LaMgON (Pca21) / DFT-r2SCAN / powder d 5.05 pm/V / largest d with pump and harmonic polarised alike 9.00 pm/V / Miller ratio 0.066 pm/V
CaZnOSe (P63mc) / DFT-r2SCAN / powder d 3.93 pm/V / largest d with pump and harmonic polarised alike 6.44 pm/V / Miller ratio 0.067 pm/V
Ho3CuSiS7 (P63) / DFT-r2SCAN / powder d 2.82 pm/V / largest d with pump and harmonic polarised alike 6.06 pm/V / Miller ratio 0.014 pm/V
tellurium trioxide (TeO3) (P6322) / DFT-r2SCAN / powder d 0.00 pm/V / largest d with pump and harmonic polarised alike 0.00 pm/V
cesium tetrabromothallate(III) (CsTlBr4) (P212121) / DFT-r2SCAN / powder d 5.07 pm/V / largest d with pump and harmonic polarised alike 6.93 pm/V / Miller ratio 0.298 pm/V
KAg2PS4 (I-42m) / DFT-r2SCAN / powder d 13.2 pm/V / largest d with pump and harmonic polarised alike 18.1 pm/V / Miller ratio 0.160 pm/V
ordered Ba0.5Sr0.5Se0.5S0.5 (R3m) / DFT-r2SCAN / powder d 0.50 pm/V / largest d with pump and harmonic polarised alike 0.99 pm/V / Miller ratio 0.011 pm/V
Ag2AlSbTe4 (I-4) / DFT-r2SCAN / powder d 95.8 pm/V / largest d with pump and harmonic polarised alike 131 pm/V / Miller ratio 0.098 pm/V